Computed values

According to r2SCAN with half a core hole, an O atom (of a hydroxyl; neighbours Ga at 1.86 Å (which has 5 O), In at 2.11 Å (6 O); H at 1.015 Å; 1.01 Å from the defect) at interstitial H (charge +1; as a hydroxyl; nearest metals Ga at 2.3 Å, In at 2.7 Å, In at 2.7 Å, In at 2.9 Å and In at 2.9 Å) in amorphous In-Ga-Zn oxide (In:Ga:Zn = 3:1:2) (1 eV broadening, energy scale calibrated to ZnO's measured peak) (remark: such values missed their lab check; a learned potential made the glass; includes a lasting rearrangement of the glass) has a X-ray absorption onset E_onset at the O K edge (0.25 Mb criterion) of 533.35 eV, an O K-edge XAS centroid (528–548 eV) of 540.86 eV, a position of the 1st of 2 absorption peaks at the O K edge of 541.7 eV and an O K-edge NEXAFS peak energy (2nd peak out of 2) of 545.5 eV.